Simulation summary

Crystal  Space group  System  Theory  Distance between the Ga-P neighbours that the load stretches most (at 12.5% tensile strain) [Å]  Distance between the Ga-P neighbours that the load stretches most (at 15% tensile strain) [Å]  Distance between the Ga-P neighbours that the load stretches most (at 17.5% tensile strain) [Å]
gallium phosphide  F-43m  tensile loading in the [111] direction, uniaxial stress state  r²SCAN  2.623  2.710  2.811